First-principles data

| crystal | symmetry | system | method | result |
|---|---|---|---|---|
| Ga₄Al₃N₃As₄ | Imm2 | +1% (010) biaxial strain | DFT-HSE06 | computed electronic band gap 0.53 eV |
| Pd₃Sb | Pm-3m | - | DFT-r2SCAN | K0 160 GPa |